DFT results

Q: What does binary-encounter-Bethe (BEB) theory on Hartree-Fock orbitals with an ωB97M-V threshold give for gaseous GaMeCl (name: chloro(methyl)gallium) (remark: not checked against measurements)?
A: The Maxwellian-averaged ionization rate coefficient at an electron temperature of 2 eV is 3.6e-16 m³/s, the Maxwellian-averaged ionization rate coefficient at an electron temperature of 3 eV is 2.4e-15 m³/s, the Maxwellian-averaged ionization rate coefficient at an electron temperature of 5 eV is 1.4e-14 m³/s and the Maxwellian-averaged ionization rate coefficient at an electron temperature of 10 eV is 6.9e-14 m³/s.